Formula	Case	Method	Remark	ΔE<sub>seg</sub> (bulk Ru substitutional reference, negative = exothermic segregation) [eV]
nickel at the (10-13)[1-210] symmetric tilt grain boundary in hcp ruthenium	Ru substitutional site, 3.6 Å off the boundary plane, 1 solute/0.67 nm²	r²SCAN	this method missed its lab check	-0.02